Simulation summary

1. Fe6Ga (C2/m): DFT-r2SCAN (remark: 42% if the elements aren't told apart) share of the equilibrium shape on its main form of face 17 %